{"compound": "trigonal SrCa2N2", "space_group": "P-3m1, #164", "method": "r2SCAN", "first-neighbor distance r(Ca–N) [Å]": 2.38, "first-neighbor distance r(Sr–N) [Å]": 2.87}